At the PBEsol on r2SCAN geometries level, the recoil ejection of Cl from the surface of initially clean TiN(100) with 8.4 Cl atoms added per nm² (Cl recoil perpendicular to and away from the surface, outermost site, 1 Cl–Ti surface bond, cell area 0.71 nm², 0 K) (remark: not checked against measurements) shows a frozen-atom removal energy (to take neutral Cl far away with every atom frozen) of 3.75 eV.